Computed values

Calculations on GeBr₂F₁₀(011) in P2₁/c (top layer F (out of 3 F), then F, Br, F, F, 2 F (out of 3 F) and BrF) with r2SCAN+rVV10 yield a surface formation energy of 0.15 J/m².
With DFT-r2SCAN, we obtain for orthorhombic RuTe₂(010) (top layer Te, then Ru) a surface formation energy of 1.03 J/m².
With DFT-r2SCAN, we obtain for Sc₆GeTe₃Se₂(010) in C2/m (top layer Sc₂TeSe, then Sc₂GeTe) a surface formation energy of 0.79 J/m².
Calculations on the (001) surface of BaCF in C2/m (ending in F over Ba) with DFT-r2SCAN yield a surface formation energy of 0.37 J/m².
Calculations on ordered GeTe₀.₅Se₀.₅(010) in Pm (top layer a half-occupied layer of GeSe, then GeTe) with r2SCAN+rVV10 yield a surface formation energy of 0.41 J/m².
Calculations on SnC₂O₄(203̄) in C2/c (top layer O, then C) with r2SCAN+rVV10 yield a surface formation energy of 0.55 J/m².
Calculations on the (101) surface of HgCd4O5 in C2/m (ending in HgCd4O5 over HgCd4O5) with DFT-r2SCAN yield a surface formation energy of 0.72 J/m².
With r2SCAN+rVV10, we obtain for In₂(C₂O₄)(SeO₃)₂·4H₂O(001) in P1̄ (top layer O, then O and H) a surface formation energy of 0.43 J/m².
With DFT-r2SCAN, we obtain for YCu₂Sn₂(100) in P4/nmm (top layer YCu₂Sn₂, then YCu₂Sn₂) a surface formation energy of 0.96 J/m².
Calculations on Ca₂Pt₂Cd(101) in Immm (top layer a half-occupied layer of Cd, then Ca) with DFT-r2SCAN yield a surface formation energy of 0.98 J/m².
Calculations on LaFe₂Si₂(101) in I4/mmm (top layer a half-occupied layer of La, then Fe) with DFT-r2SCAN yield a surface formation energy of 1.69 J/m².
With r2SCAN+rVV10, we obtain for La₄Bi₃(110) in I4̄3d (top layer a half-occupied layer of La, then Bi) a surface formation energy of 1.05 J/m².
Calculations on Zr₅NiSb₃(101̄0) in P6₃/mcm (top layer Sb, then Zr) with DFT-r2SCAN yield a surface formation energy of 1.16 J/m².
Calculations on the (100) surface of K3NdV2O8 in P21/m (ending in half a plane of K over O) with DFT-r2SCAN yield a surface formation energy of 0.40 J/m².
Calculations on the (001) surface of double perovskite Sr2NiTeO6 in C2/m (ending in half a plane of Ni over O) with r2SCAN+U yield a surface formation energy of 1.21 J/m².
With DFT-r2SCAN, we obtain for the (010) surface of ErCd3 in Cmcm (ending in 2 Cd over Er) a surface formation energy of 0.97 J/m².
Calculations on ordered Cd₀.₅Zn₀.₅S(110) in I4̄2d (top layer S, then CdZn) with DFT-r2SCAN yield a surface formation energy of 0.50 J/m².
Calculations on the (10-10) surface of Sc3Ru3GeP2 in P-62m (ending in Sc over P) with DFT-r2SCAN yield a surface formation energy of 2.22 J/m².
Calculations on CrB₂(101̄0) in P6₃/mmc (top layer B (out of Cr₂B₃), then a half-occupied layer of B, Cr₂B₂ (out of Cr₂B₃) and Cr₂B₃) with DFT-r2SCAN yield a surface formation energy of 3.20 J/m².
Calculations on C₁₀H₈N₆Se₂Zn(130) in Cmce (top layer H, then HSe, C₂H (out of C₄H₂N), N, C, C₂HN (out of C₄H₂N), H, N, Zn, N and HSe) with r2SCAN+rVV10 yield a surface formation energy of 0.19 J/m².
Calculations on Heusler Ni₂TiGa(110) (top layer Ni₂TiGa, then Ni₂TiGa) with DFT-r2SCAN yield a surface formation energy of 1.86 J/m².
Calculations on Sc₃Te(010) in Cmcm (top layer Te, then 2 Sc) with DFT-r2SCAN yield a surface formation energy of 0.91 J/m².
With r2SCAN+U, we obtain for the (100) surface of Co2Mn3O8 in Pmn21 (ending in O over O (out of MnO), Mn (out of MnO) and Co2MnO4) a surface formation energy of 1.83 J/m².
Calculations on the (105) surface of Sc5AsSe4 in Immm (ending in Sc5AsSe4 over Sc5AsSe4) with DFT-r2SCAN yield a surface formation energy of 0.53 J/m².